First-principles data

## rutile GeO2 (P42/mnm), vacancy of O, net spin 1 μB at charge +1 and 0 μB at charge 0
r²SCAN + one-dimensional multiphonon theory with HSE06 coupling results
remark: one charge is never the lowest (negative U); from an extrapolated curve; other routes probably dominate; depends on where the coupling is taken; such values missed their lab check badly, and real capture can be far faster
σ_p (direct multiphonon, 300 K, q = 0): 2.6e-19 cm²